DFT results

1. gaseous RuF3(OH)⁺, doublet, cation of: trifluoro(hydroxo)ruthenium: ωB97X-D3(BJ) Hirshfeld charge on the Ru atom 1.17 e, least positive Hirshfeld charge on one F atom -0.12 e, most positive Hirshfeld charge on one F atom -0.08 e, Hirshfeld charge on the hydroxo ligand 0.11 e, Hirshfeld spin population on the Ru atom 0.70, lowest Hirshfeld spin population on one F atom 0.09
2. gaseous Ru(EtCp)2⁺, doublet, cation of: bis(ethylcyclopentadienyl)ruthenium: ωB97X-D3(BJ) Hirshfeld charge on the Ru atom 0.49 e, Hirshfeld charge on each ethylcyclopentadienyl ligand 0.26 e, Hirshfeld spin population on the Ru atom 0.91, Hirshfeld spin population on each ethylcyclopentadienyl ligand 0.05